{"formula": "α-cristobalite SiO2(101) with 4.9 single silanols per nm²", "case": "band of the O-H stretch of OH bonded to Si (one mode per cell) at the reacting site after the step O-H* + SiMe3(NMe2) → O-SiMe3* + HNMe2, 1.6 nm² cell", "xc": "PBEsol", "remark": "the product may have lower forms", "bond length averaged over the stretching bonds [Å]": 0.972}